Calculated properties

[r2SCAN] cubic MnPd7 in Fm-3m, #225: energy of formation = -0.20 eV per atom
[r2SCAN] tetragonal Sc5Ga2Sn in I4/mcm, #140: energy of formation = -0.66 eV per atom